r2SCAN meta-GGA predicts that YMgZnGa in F-43m has an elastic constant (C11) of 107 GPa, an elastic constant (C12) of 43.5 GPa and an elastic constant (C44) of 42.0 GPa.
r²SCAN+rVV10 gives Hg3H2As2O8 in C2/c an elastic constant (C11) of 56.2 GPa, an elastic constant (C12) of 27.4 GPa, an elastic constant (C13) of 50.9 GPa, an elastic constant (C22) of 50.0 GPa, an elastic constant (C23) of 40.1 GPa and an elastic constant (C33) of 225 GPa.
r2SCAN meta-GGA gives Sr3Pt2Sn3 in Cmcm an absorption of a small sphere in water (400 to 700 nm) of 21 μm²/μm³ and an absorption of a small sphere in water (700 to 1350 nm) of 8.5 μm²/μm³.
r2SCAN meta-GGA gives Cu10Mn2Sb4S13 in I-42m a quadrupole coupling size (Sb) of 333 MHz and a highest NQR line (Sb) of 98.6 MHz.
r2SCAN meta-GGA predicts that YCo3Cu2 in P6/mmm has a theoretical band gap of 0.00 eV.
r2SCAN meta-GGA predicts that MgCuGa in Pnma has a colour CIELAB (L*) of 85, a colour CIELAB (a*) of 2, a colour CIELAB (b*) of 0.00 and a colour CIELAB (C*) of 2.
r2SCAN meta-GGA predicts that Sc2CuAl8 in P4/mmm has a mean Bader charge (Sc) of 1.27 e, a mean Bader charge (Cu) of -2.91 e and a mean Bader charge (Al) of 0.05 e.
r²SCAN+U gives CaMnF6 in Fm-3m a bulk over shear modulus of 2.51, a longitudinal sound speed of 6.15 km/s, a transverse sound speed of 3.14 km/s, a mean sound speed of 3.51 km/s, a Debye temperature of 410 K and a minimum lattice thermal conductivity of 1.1 W/(m K).
r²SCAN+rVV10 gives AsO2 in Pnma an elastic constant (C44) of 16.8 GPa, an elastic constant (C55) of 29.2 GPa and an elastic constant (C66) of 14.1 GPa.
r²SCAN+rVV10 gives C17H16N2O in P1 a distance to the next valence band of 0.25 eV.
r2SCAN meta-GGA predicts that PaCoAu in Cmcm has a states at Fermi level with spin-orbit coupling of 0.76 per eV per atom.
r²SCAN+U gives Cu5FeO8 in F-43m an elastic constant (C11) of 254 GPa, an elastic constant (C12) of 158 GPa and an elastic constant (C44) of 76.4 GPa.
r²SCAN+rVV10 gives CsK2AgO in P4/mmm a distance to the next valence band of 0.34 eV.
r²SCAN+rVV10 shifted to the HSE06 gap predicts that MgZnPo2 in I-42d has a refractive index at 589 nm (across c) of 3.16 and a refractive index at 589 nm (along c) of 3.17.
HSE06 hybrid DFT gives ordered Y2Ge0.25Si0.75Te in R-3m a theoretical band gap of 0.00 eV.
r²SCAN+rVV10 predicts that CsTl2AgI4 in Cmcm has a field gradient Vzz (Ag) of -0.41 ×10²¹ V/m² and a field gradient's asymmetry (Ag) of 0.62.
r2SCAN meta-GGA gives Sr5Ru4O15 in P-3c1 an electron effective mass of 6.50 electron masses.
r²SCAN+rVV10 shifted to the HSE06 gap predicts that Rb5PaSe5 in C2/m has a theoretical onset above band gap of 0.02 eV, an onset of direct absorption at 10 per μm of 2.67 eV, a direct absorption at 589 nm of 0.00 per μm and an efficiency of an ideal solar cell 0.5 μm thick by direct absorption of 10.0 %.
r2SCAN meta-GGA gives CaLa2Pt4Ga3 in P-4m2 a formation energy of -1.01 eV per atom.
r²SCAN+rVV10 predicts that C11H4Cl2F3N5O3S4 in P-1 has an energy above hull of 256 meV/atom, a cohesive energy of 4.84 eV/atom and a density of 2.03 g/cm³.
r²SCAN+rVV10 predicts that C16H14N2O10 in P-1 has a distance to the next valence band of 0.27 eV.
r²SCAN+U predicts that zinc ferrite in R3m has a magnetisation of 0.78 T. In the lab, ZnFe2O4 (spinel, Fd-3m) shows a saturation magnetisation of 0.276 T (film, nanostructure, sputtered, annealed 300 C in air, nanocrystalline, cation-disordered, field in plane).
r²SCAN+rVV10 shifted to the HSE06 gap predicts that C7H6ClN5Zn in Cc has an onset of direct absorption at 1 per μm of 4.56 eV, a theoretical onset above band gap of 0.00 eV, an onset of direct absorption at 10 per μm of 4.98 eV, a direct absorption at 589 nm of 0.00 per μm and an efficiency of an ideal solar cell 0.5 μm thick by direct absorption of 0.0 %.
r²SCAN+rVV10 predicts that BaHg3Sb in I4mm has a volume of 29.4 Å³ per atom.